DFT results

[HSE06 on r2SCAN geometries] InGaZnO₄ in the amorphous state, Zn atom (bonded to 4 O; 3.64 Å from the defect) at an O vacancy holding one H (charge -1; as H on metal; the missing O was bonded to 2 Ga and 1 Zn; nearest metals Zn at 1.6 Å, Ga at 1.8 Å, Ga at 1.9 Å, Zn at 3.2 Å and In at 3.3 Å) (remark: such values missed their lab check; a learned potential made the glass; it may ionize in a larger cell; metals trap two of the electrons, and in HSE06 such forms are almost never as stable as charge +1; the sign means little, as η is near 1): zinc-67 quadrupolar coupling C_Q = 17.4 MHz
[ωB97M-V//r2SCAN+rVV10] acetic acid adsorbed on amorphous SiO2 with 2.1 OSiMe3 and 2.1 OH per nm², coverage 0.69 per nm², reacted: C3H7O2 (with CH3 from the surface, on Si) (remark: not checked against measurements; one small patch, and a learned potential made the glass; the surface is metastable, as it has a lower form; other products may be lower): reactive adsorption energy from the gas (negative if exothermic) = -1.29 eV
[r2SCAN+rVV10] a free-standing (011) film of 8 cation layers cut from monoclinic (P21/c) HfO2, with 3 × (O added as a peroxide) on each face per 37 Å² cell (remark: not checked against measurements): vertical distance from cation layer 7 to cation layer 8, counted from the face where the vacuum level is higher = 1.480 Å
[r2SCAN+rVV10] Pb-doped antipolar orthorhombic Pbca Hf₀.₅Zr₀.₅O₂ with 6.25% Pb on the cation sites and 3.12% charge-compensating O vacancies on the O sites, stress-free, one quasi-random Hf15Zr15Pb2O62 cell (remark: not checked against measurements): relative energy with respect to the ferroelectric Pca2_1 phase = -17.2 meV per formula unit
[PBEsol] Cr grain-boundary diffusion in fcc Au along the Σ5 (310)[001] symmetric tilt boundary (remark: the same calculation in r2SCAN missed its lab check; may depend on the cell's width; metastable, as the host can rebuild around the defect): energy of the Cr interstitial/interstitialcy relative to the lowest-energy Cr configuration there = 0.85 eV
[r2SCAN molecular dynamics] graphite(0001), one impact of a neutral 30 eV Ar atom, incident along the normal, on a line that passes 0.08 Å from C at the top and 1.36 Å from C at the top, slab at 0 K (remark: one trajectory, not a mean): maximum argon penetration past the outermost surface atom (negative if short of it) = -0.57 Å, projectile–C d_min over the whole run = 1.45 Å, maximum recoil energy Er,max of C slab atoms = 4.45 eV
[r2SCAN+rVV10//rev-vdW-DF2] adsorbed Ni(CO)₄ on NiSi(111) (mixed Ni/Si termination, H precoverage 2.6 nm⁻²), 1.16 nm² cell (remark: the same calculation in rev-vdW-DF2 missed its lab check on clean surfaces; an adsorbed state may be short-lived): binding energy to the surface (negative if bound) = -1.04 eV, adsorption energy difference from the bare surface (positive if weaker) = 0.44 eV
[r2SCAN+rVV10] one Mo atom on a suspended 1H-MoS₂ monolayer having a single upper-face S vacancy, with 6% biaxial tensile strain (remark: not checked against measurements; a trap on the path costs more to leave; assumes that the spin changes freely; leaving the opening costs more): Ea for penetration of the sheet from above, from the landing site = 0.44 eV, ΔE‡ for upward passage through the sheet, relative to the landing site on the lower face = 1.13 eV
[B2GP-PLYP-D3(BJ)//ωB97X-D3(BJ)] the gas-phase dissociative ionization e⁻ + WCp(CO)(NO) → WCp(CO)⁺ + NO + 2 e⁻ (remark: not checked against measurements; a ground state's spin is unsure): thermodynamic threshold (T = 0 K) = 10.96 eV
[rev-vdW-DF2] CH₃CO* → CH₃* + CO* on W(110): stretched C–C distance of the dissociating bond in the transition state = 2.17 Å, transition-state imaginary-mode wavenumber with immobile slab atoms, sign dropped = 477 cm^-1, net adsorbate charge at the transition state from Bader analysis = -1.36 e, ZPE correction to the forward barrier = -0.10 eV
[r2SCAN+rVV10] yttrium-doped HfO₂ in the polar Pca2_1 phase, Y on 6.25% of cation sites with compensating V_O on 1.56% of O sites, (001) film at +1% biaxial strain, one quasi-random Hf30Y2O63 cell, single domain, axis 1 the long one and 3 along the polarization as counted from fluorite: e33^clamped-ion = 0.56 C m⁻², internal-relaxation part of the piezoelectric stress coefficient e33 = -2.17 C m⁻², C33 at fixed internal atomic coordinates = 433 GPa
[r2SCAN+rVV10] polar Pca2₁ HfO₂ with cation-site fractions of 6.25% Gd and 6.25% Ta, stress-free, one quasi-random Hf28Gd2Ta2O64 cell: mean static dielectric constant at fixed strain = 21.9, εaa(0) at fixed strain, a being the long axis = 19.4, ε22(0), electronic plus ionic, at fixed strain = 24.0, εcc(0) at fixed strain, c being the polar axis = 22.2
[r2SCAN] wurtzite GaN with B on 16.7% of the cation sites, (0001) film at 0% biaxial strain, one quasi-random Ga40B8N48 cell, lowest unconstrained path found for polarization reversal in 48 formula units (remark: not checked against measurements): energy barrier to polarisation reversal, ΔEb = 104.2 meV per formula unit
[r2SCAN+rVV10//rev-vdW-DF2] reaction Hf(N(CH3)2)3N* → Hf(N(CH3)2)2N* + N(CH3)2* on Hf/N-terminated HfN(100) (remark: this method puts whole depositions too far uphill; the program warned about an electronic state): ΔEr (each adsorbed species calculated separately) = 0.19 eV
[r2SCAN] amorphous oxide with a metal composition of In:Ga:Zn = 5:1:6, Ga atom (bonded to 4 O at 1.82 to 1.89 Å), defect-free, quenched sample 1 (remark: such values missed their lab check; a learned potential made the glass): quadrupole interaction constant C_Q of the ⁷¹Ga nucleus = -20.0 MHz, η (EFG) = 0.25
[r2SCAN+rVV10] clean anatase TiO₂(101) with adsorbed Br₂, coverage 0.86 per nm², intact: minimum Br-Ti distance between adsorbate Br and surface Ti = 3.00 Å, maximum change in Br–Br bond length upon adsorption = 0.003 Å
[RPBE//r2SCAN+rVV10] zinc-blende ZnS(110), with one H2S for each top Zn, a third of them split into SH and H, reaction S-H* + HfCl4 → S-HfCl3* + HCl (first ligand exchange), 1.22 nm² cell (remark: not checked against measurements): E_ads of the unreacted molecule (negative = bound) = 0.22 eV, energy change on going from the separated reactants to the separated products = 0.52 eV, E(separated products, best site found) − E(separated reactants) = 0.74 eV, reaction energy from separated reactants to adsorbed products, before desorption = 0.84 eV, desorption energy E_des (gaseous product) = -0.32 eV
[HSE06 ΔSCF on r2SCAN+rVV10 geometries] pristine GaAs(110), O atom (in ClMoO2; bonded to Mo, and to Ga of the surface; one of 2 alike) of the adsorbed product of the step MoO2Cl2 → MoO2Cl* + Cl*, coverage 0.74 per nm² (remark: its lab check passed, but had no case like this; the product may have lower forms; less sure, as electrons probably drifted into a level that the hole pulls down): O 1s XPS peak position on a binding-energy scale zeroed at the adsorbate-free surface's vacuum level and calibrated with one measured line = 536.13 eV
[r2SCAN+rVV10] SiMe3(OMe) adsorbed on TiN(111), with a full layer of O in the places of the next N, and H on one O in three, coverage 1.08 per nm², intact (remark: an idealized termination): d_min(H···O) for O-H···O hydrogen bonds donated by the surface = 1.65 Å, largest Si-O bond length change, adsorbed minus free molecule = 0.023 Å, largest C-O bond length change, adsorbed minus free molecule = 0.018 Å
[HSE06 (relaxed in HSE06) + transition-state theory with r2SCAN prefactors] an O vacancy holding one H in amorphous In-Zn oxide (In:Zn = 1:5), mean over sites (remark: a learned potential made the glass; not checked against measurements): log10 hopping rate [s⁻¹], easiest (lowest-Ea) H hop among metals, charge +1, 100 °C = -3.5, log10 hopping rate [s⁻¹], easiest (lowest-Ea) H hop among metals, charge +1, 250 °C = 1.3, log10 hopping rate [s⁻¹], easiest (lowest-Ea) H hop among metals, charge +1, 400 °C = 4.0
[r2SCAN+rVV10] NH₂/NH-terminated a-Si₃N₄ (4.3 NH₂ nm⁻², 4.3 NH nm⁻²), surface N atom (bonded to 2 H and Si, and to Al of the adsorbate; 0.9 Å below the adsorbate-free surface's top heavy atom) beside intact adsorbed AlMe3, coverage 0.86 per nm² (remark: one small patch, and a learned potential made the glass; the surface is metastable, as it has a lower form): N-H bond distance = 1.02 Å, N-Si bond distance = 1.81 Å, surface–adsorbate N–Al bond length = 2.04 Å
[ωB97M-V/C-PCM//B3LYP-D4] Si–Si bond rupture in aqueous medium with HCl as the etching species (silicon represented by the cluster Si(SiH₃)(OH)₂–SiH₃), 3 further explicit waters, etchant at 1 mol/L, its parts already together, direct path with no adduct (remark: this method missed its lab check): Gibbs energy of activation at 25 °C taken as the largest increase from the reactants or any preceding minimum = 112.9 kJ mol⁻¹, lg(k/s⁻¹) per bond from Eyring theory at 25 °C and c(preassociated etchant) = 1 mol/L = -7.0
[LDA] titanium-doped Hf₀.₅Zr₀.₅O₂, antipolar orthorhombic phase (Pbca), dopant concentration 6.25% of cation sites, clamped to the polar phase's (111) plane at +2% biaxial strain, in its own lowest orientation, one quasi-random Hf15Zr15Ti2O64 cell (remark: not checked against measurements): minimum pseudocubic lattice parameter = 4.999 Å, intermediate-length cell edge in the pseudocubic setting = 5.038 Å, longest pseudocubic axis = 5.223 Å
[HSE06] sinoite (Si₂ON₂), Pt-for-Si substitution: maximum stable charge state = 1 e, lowest stable net charge = -4 e
[RPBE ΔSCF on r2SCAN+rVV10 geometries] Mo(110) slab with a p(2×1) array of O adatoms in threefold-coordinated hollows (½ monolayer), surface O atom (bonded to 3 Mo, and to Zr of the adsorbate; 0.1 Å above the adsorbate-free surface's top heavy atom; one of 2 alike) beside intact adsorbed Zr(NMe2)4, coverage 0.89 per nm² (remark: its lab check passed, but had no case like this; partly dissociated, with a bond stretched by over 18%): BE(O 1s) relative to the Fermi edge with single-line experimental calibration = 530.71 eV
[r2SCAN+rVV10//rev-vdW-DF2] Co(CH3CH(CH2)NC(CH3)NCH(CH3)CH3)(iPr-amd) adsorbed on Co(0001), iPr-amd: N,N'-diisopropylacetamidinate (remark: the same calculation in rev-vdW-DF2 missed its lab check; its magnetic state may differ from rev-vdW-DF2's): ΔE_form (ref. Co(s), CH₄(g), NH₃(g), H₂(g)) = 13.50 eV
[HISS] regular silicon–oxygen bond near the interface of amorphous SiO₂ deposited on amorphous InGaZnO₄ (model 2), 0.8 Å into the amorphous SiO2 from interface 2, total charge 0, reaction: Si-O + H2O → Si-OH + H-O (remark: one path at one site in one model; an end point may not be fully relaxed; the path dips below its end; not checked against measurements): energy of the reaction-path end point relative to the neutral site and H₂O at infinite separation = 0.85 eV
[a collision-limit estimate on ωB97M(2)//PBE0-D3(BJ)] gas-phase reaction PCl4 → PCl3 + Cl (remark: not checked against measurements): log10(k∞,max/s⁻¹) at 200 °C = 6.7, log10(k∞,max/s⁻¹) at 300 °C = 8.3, log10(k∞,max/s⁻¹) at 400 °C = 9.4
[LDA] Ruddlesden-Popper Sr2TiO4 with 4 Ba for Sr in 4 formula units, lowest arrangement found, stress-free, space group P4/nmm, the ideal Ruddlesden-Popper cell's axes a ≤ b (remark: the same calculation in PBEsol on the r2SCAN+rVV10 structure missed its lab check): ion-clamped dielectric constant in the a direction = 5.26, bb component of the electronic dielectric tensor = 5.26, optical-frequency dielectric constant for E ∥ c = 4.96
[r2SCAN] C_Si at the (131) twin boundary in C54 TiSi₂, substituting on the most compressed Si site, one solute atom per 0.73 nm², with a the shortest axis and c the longest (remark: not checked against measurements; the solute relaxes over 1 Å off that site): solute segregation energy, referenced to a substitutional site in bulk TiSi₂ (negative values favour segregation) = -1.32 eV
[HSE06] HfZrO4 (Pc), interstitial O, polar orthorhombic phase, Hf and Zr in alternate (001) planes, charge -1, spin 1/2, about C1 symmetry, nucleus: O with 2 Hf at 2.06 to 2.15 Å and 1 Zr at 2.09 Å, 2.51 Å from the atom with the most spin (remark: this charge is never the stable one): oxygen-17 hyperfine interaction tensor eigenvalue closest to zero = -0.57 MHz, oxygen-17 hyperfine interaction tensor eigenvalue with the middle absolute value = -0.69 MHz, ¹⁷O A-tensor eigenvalue of largest magnitude = -14.1 MHz, core correction A1c to the ¹⁷O Fermi-contact hyperfine coupling = 3.59 MHz
[rev-vdW-DF2] AlH₂I on Al-terminated θ-CuAl₂(001): ΔZPVE on adsorption = 0.05 eV, net Bader charge of the adsorbate = -0.91 e, work function change upon adsorption at one adsorbate per 1.46 nm² = 0.19 eV, highest unscaled harmonic adsorbate frequency ω_max = 1282 cm^-1